First-principles data

## ZnSnSb2 (I-42d)
PBEsol results
formation energy per atom: 0.0 eV/atom

## Rh10SnPb (Cmmm), 1 + 1 superlattice
BEEF-vdW results
remark: doubtful: it includes the strain energy of another functional's geometry
formation energy per atom: 0.0 eV/atom

## TaRhAu (I4mm)
mBEEF results
remark: doubtful: it includes the strain energy of another functional's geometry
formation energy per atom: -0.4 eV/atom

## V6PdPt (P-4m2), 2 + 2 superlattice
r²SCAN results
formation energy per atom: -0.3 eV/atom

## Ti4Zn2ON (No. 38), periodic 1/1 multilayer
r²SCAN results
formation energy per atom: -1.3 eV/atom

## MgCu2-type ScAl2
rSCAN results
remark: doubtful: it includes the strain energy of another functional's geometry
formation energy per atom: -0.6 eV/atom
experimental value: formation enthalpy -141.6 kJ/mol, or -0.4892 eV/atom (reaction calorimetry)

## NiAs-type IrSn
WC results
formation energy per atom: -0.2 eV/atom

## Ca2ZnCdP2 (No. 10), periodic 2/2 multilayer
PBEsol results
formation energy per atom: -0.7 eV/atom